Computed values

1. Zr2Ta3WC6 (P-3m1), neutral O interstitial, 36-atom cell, from the pure elements: r²SCAN+rVV10 (remark: doubtful: it includes the strain energy of another functional's geometry) defect formation enthalpy ΔHf 0.92 eV
2. SrW4O12 (No. 229), neutral C_i, 34-atom cell, from the pure elements: PBEsol (remark: doubtful: the cell's symmetry or starting geometry may have kept it from a lower structure) defect formation enthalpy ΔHf 9.02 eV
3. Ca6Zn5Sn (Immm), neutral C interstitial, 24-atom cell, from the pure elements: PBEsol defect formation enthalpy ΔHf 1.14 eV
4. W2Mo3S4Se6 (Cm), neutral Se-on-W antisite (next to 2 S and 4 Se), 30-atom cell, from the pure elements: HSE06+D3(BJ) (remark: doubtful: it includes the strain energy of another functional's geometry) defect formation enthalpy ΔHf 5.34 eV
5. Nb2Pd9Sb (No. 123), neutral Sb_Pd (site 1 of 4), 24-atom cell, from the pure elements: HSE06 (remark: doubtful: it includes the strain energy of another functional's geometry) defect formation enthalpy ΔHf 1.96 eV
6. Mg2SiGeO6 (P1), neutral Mg vacancy (4-fold site), 30-atom cell, from the pure elements: r2SCAN defect formation enthalpy ΔHf 6.40 eV
7. Mg2Ga9Al (No. 123), neutral V_Mg, 24-atom cell, from the pure elements: PET-MAD-S 1.6 (machine-learned potential) defect formation enthalpy ΔHf 0.56 eV
8. ZrSnPt2S8 (No. 156), neutral Li_i, 36-atom cell, from the pure elements: revTPSS (remark: doubtful: it includes the strain energy of another functional's geometry) defect formation enthalpy ΔHf -1.75 eV
9. Li2CoGeS4 (Pc), neutral S interstitial, 32-atom cell, from the pure elements: WC (remark: doubtful: it includes the strain energy of another functional's geometry) defect formation enthalpy ΔHf 0.99 eV
10. Mg2RhIn3 (Pmma), neutral Mg-on-In antisite (8-fold site), 24-atom cell, from the pure elements: SCAN (remark: doubtful: it includes the strain energy of another functional's geometry) defect formation enthalpy ΔHf 0.24 eV
11. HfZr2TaN4 (No. 156), neutral V_Zr (site 1 of 2), 32-atom cell, from the pure elements: PBEsol defect formation enthalpy ΔHf 3.12 eV
12. Sr2LuBiO6 (No. 12), neutral Sr_i, 30-atom cell, from the pure elements: SOGGA (remark: doubtful: it includes the strain energy of another functional's geometry) defect formation enthalpy ΔHf 0.91 eV
13. Ca4Au3Sb (No. 139), neutral V_Au (14-fold site), 32-atom cell, from the pure elements: rev-vdW-DF2 (remark: doubtful: it includes the strain energy of another functional's geometry) defect formation enthalpy ΔHf 1.13 eV
14. Be12Mo (No. 139), neutral V_Be (12-fold site), 52-atom cell, Mo-rich: r2SCAN defect formation enthalpy ΔHf 1.73 eV
15. InAl7PAs7 (Cm), neutral H interstitial, 32-atom cell, from the pure elements: PBEsol defect formation enthalpy ΔHf 1.65 eV
16. KGeO6I (No. 149), neutral V_O, 27-atom cell, from the pure elements: r2SCAN defect formation enthalpy ΔHf 1.66 eV
17. SrAg3Ga (No. 107), neutral V_Ga, 25-atom cell, from the pure elements: r2SCAN defect formation enthalpy ΔHf 0.06 eV
18. InWO4F (No. 12), neutral V_W, 42-atom cell, from the pure elements: PBEsol (remark: doubtful: this method may have relaxed the cell to another structure than the given one) defect formation enthalpy ΔHf 17.57 eV
19. Ge3Si (No. 8), neutral Si_Ge (site 5 of 12), 64-atom cell, Si-rich: PET-OMat-S (machine-learned potential) defect formation enthalpy ΔHf 0.06 eV
20. B4P2AsSb (No. 115), neutral V_As, 32-atom cell, from the pure elements: vdW-DF2 defect formation enthalpy ΔHf 4.41 eV
21. SrLaPt2P2 (No. 194), neutral La_Pt, 48-atom cell, from the pure elements: SOGGA (remark: doubtful: it includes the strain energy of another functional's geometry) defect formation enthalpy ΔHf 1.95 eV
22. Mg2CdZnO4 (No. 123), neutral V_Mg (site 2 of 2), 32-atom cell, from the pure elements: HSE06 (remark: doubtful: it includes the strain energy of another functional's geometry) defect formation enthalpy ΔHf 8.48 eV
23. ScPd14Ag (P4/mmm), neutral O interstitial, 32-atom cell, from the pure elements: PBEsol defect formation enthalpy ΔHf 0.09 eV
24. Ca2RhPt3Sn4 (No. 115), neutral V_Sn (site 1 of 3), 30-atom cell, from the pure elements: rev-vdW-DF2 (remark: doubtful: it includes the strain energy of another functional's geometry) defect formation enthalpy ΔHf 1.14 eV